Computed values

- CdCoC2O6 (R-3), Cl substituting for O, 1 in 24: DFT (r2SCAN) cell length a 4.850 Å, lattice constant c 15.72 Å, mean distance between the dopant and the closest atom 1.800 Å, volumetric strain based on volume per atom 3.571 %
- triclinic BiGeTe3 (P-1, #2), As_{Ge}, 1 in 6: DFT (r2SCAN) cell length a 4.330 Å, unit-cell parameter b 6.186 Å, lattice constant c 12.24 Å, average distance from the dopant site to its 6 nearest neighbors 3.033 Å, volumetric strain based on volume per atom 1.054 %
- triclinic GePd4Pt2Si2 (P1, #1): DFT (PBEsol) cell length a 3.512 Å, unit-cell parameter b 6.469 Å, lattice constant c 6.511 Å
- rhombohedral GST-124 (GeSb2Te4) (R-3m, #166), I_{Te} (next to 3 Ge and 3 Te), under +1.5% of biaxial strain in the (0001) plane (on the ordered crystal's own axes), 6.25% I: DFT (PBEsol) cell length a 4.309 Å, lattice constant c 38.46 Å, average distance from the dopant site to its 6 nearest neighbors 3.248 Å, volumetric strain based on volume per atom 0.943 %
- cubic Cu3MoTe4 (P-43m, #215): DFT (r2SCAN) cell length a 5.893 Å
- trigonal chromium sesquiselenide (Cr2Se3) (P-31c, #163), Ti_{Cr} (site 2 of 3), 1 in 16: DFT (r2SCAN) cell length a 6.343 Å, lattice constant c 11.81 Å, average distance from the dopant site to its 6 nearest neighbors 2.574 Å, volumetric strain based on volume per atom 0.436 %
- monoclinic Ba2Cl2O2Zn (C2/m, #12): DFT (r2SCAN) cell length a 11.62 Å, unit-cell parameter b 4.164 Å, lattice constant c 7.863 Å
- orthorhombic Ag3Bi4InSr2 (C222, #21), Mg_{Ag} (4-fold site), 1 in 9: DFT (PBEsol) cell length a 7.040 Å, unit-cell parameter b 7.080 Å, lattice constant c 11.75 Å, average distance from the dopant site to its 4 nearest neighbors 2.968 Å, volumetric strain based on volume per atom 1.231 %